Computed values

Within DFT-r2SCAN, rhombohedral Y8P3NSe3 (space group R-3m) is found to have an imaginary part of the interband dielectric function at 0.5 eV of 35, an imaginary part of the interband dielectric function at 0.75 eV of 11, an imaginary part of the interband dielectric function at 1 eV of 9.0, an imaginary part of the interband dielectric function at 1.25 eV of 10, an imaginary part of the interband dielectric function at 1.5 eV of 7.3 and an imaginary part of the interband dielectric function at 2 eV of 4.9.
Within DFT-r2SCAN, hexagonal ZrRhGa (space group P-62m) is found to have an imaginary part of the interband dielectric function at 0.5 eV of 69, an imaginary part of the interband dielectric function at 0.75 eV of 35, an imaginary part of the interband dielectric function at 1 eV of 26, an imaginary part of the interband dielectric function at 1.25 eV of 16, an imaginary part of the interband dielectric function at 1.5 eV of 12 and an imaginary part of the interband dielectric function at 2 eV of 22.
tetragonal Ni4RhAl5 (space group P4/mmm) was studied in DFT-r2SCAN, where its imaginary part of the interband dielectric function at 0.5 eV equals 54, its imaginary part of the interband dielectric function at 0.75 eV equals 19, its imaginary part of the interband dielectric function at 1 eV equals 15, its imaginary part of the interband dielectric function at 1.25 eV equals 14, its imaginary part of the interband dielectric function at 1.5 eV equals 8.6 and its imaginary part of the interband dielectric function at 2 eV equals 7.1.
K3Ga2Sb2 (space group Immm) was studied in r2SCAN+rVV10, where its imaginary part of the interband dielectric function at 3 eV equals 9.1 and its imaginary part of the interband dielectric function at 5 eV equals 5.6.
Within DFT-r2SCAN, Ca2PtAg (space group Fm-3m) is found to have an imaginary part of the interband dielectric function at 3 eV of 7.4 and an imaginary part of the interband dielectric function at 5 eV of 4.3.
Within DFT-r2SCAN, tetragonal TbFe4Al9Si6 (space group P42/nmc) is found to have an imaginary part of the interband dielectric function at 3 eV of 26 and an imaginary part of the interband dielectric function at 5 eV of 16.
Within DFT-r2SCAN, RhRuSe4 (space group P21/c) is found to have an imaginary part of the interband dielectric function at 0.5 eV of 32, an imaginary part of the interband dielectric function at 0.75 eV of 19, an imaginary part of the interband dielectric function at 1 eV of 8.9, an imaginary part of the interband dielectric function at 1.25 eV of 5.7, an imaginary part of the interband dielectric function at 1.5 eV of 3.5 and an imaginary part of the interband dielectric function at 2 eV of 14.
Within r2SCAN+rVV10, CaLa5S6 (space group C2/m) is found to have an imaginary part of the interband dielectric function at 3 eV of 2.0 and an imaginary part of the interband dielectric function at 5 eV of 3.4.
Within r2SCAN+rVV10, GeSe2F5 (space group C2/m) is found to have an imaginary part of the interband dielectric function at 3 eV of 1.2 and an imaginary part of the interband dielectric function at 5 eV of 3.8.
Within DFT-r2SCAN, SrNiAuSn2 (space group P4/nmm) is found to have an imaginary part of the interband dielectric function at 0.5 eV of 37, an imaginary part of the interband dielectric function at 0.75 eV of 38, an imaginary part of the interband dielectric function at 1 eV of 27, an imaginary part of the interband dielectric function at 1.25 eV of 21, an imaginary part of the interband dielectric function at 1.5 eV of 20 and an imaginary part of the interband dielectric function at 2 eV of 14.
Within DFT-r2SCAN, tetragonal SrMgZn3 (space group P42/mmc) is found to have an imaginary part of the interband dielectric function at 0.5 eV of 58, an imaginary part of the interband dielectric function at 0.75 eV of 27, an imaginary part of the interband dielectric function at 1 eV of 22, an imaginary part of the interband dielectric function at 1.25 eV of 17, an imaginary part of the interband dielectric function at 1.5 eV of 14 and an imaginary part of the interband dielectric function at 2 eV of 13.
Within DFT-r2SCAN, tetragonal SrPd4Si4 (space group I4/m) is found to have an imaginary part of the interband dielectric function at 0.5 eV of 11, an imaginary part of the interband dielectric function at 0.75 eV of 9.2, an imaginary part of the interband dielectric function at 1 eV of 8.5, an imaginary part of the interband dielectric function at 1.25 eV of 9.2, an imaginary part of the interband dielectric function at 1.5 eV of 11 and an imaginary part of the interband dielectric function at 2 eV of 16.
Within r2SCAN+rVV10, PdTe (space group R-3m) is found to have an imaginary part of the interband dielectric function at 3 eV of 4.4 and an imaginary part of the interband dielectric function at 5 eV of 5.8.
Within DFT-r2SCAN, orthorhombic BaLaAg5Al5 (space group Pmmm) is found to have an imaginary part of the interband dielectric function at 3 eV of 12 and an imaginary part of the interband dielectric function at 5 eV of 5.2.
monoclinic NbBi2 (space group C2/m) was studied in r2SCAN+rVV10, where its imaginary part of the interband dielectric function at 3 eV equals 27 and its imaginary part of the interband dielectric function at 5 eV equals 11.
Within DFT-r2SCAN, orthorhombic ordered RhGa0.5Al0.5 (space group Pmma) is found to have an imaginary part of the interband dielectric function at 0.5 eV of 14, an imaginary part of the interband dielectric function at 0.75 eV of 20, an imaginary part of the interband dielectric function at 1 eV of 20, an imaginary part of the interband dielectric function at 1.25 eV of 18, an imaginary part of the interband dielectric function at 1.5 eV of 17 and an imaginary part of the interband dielectric function at 2 eV of 13.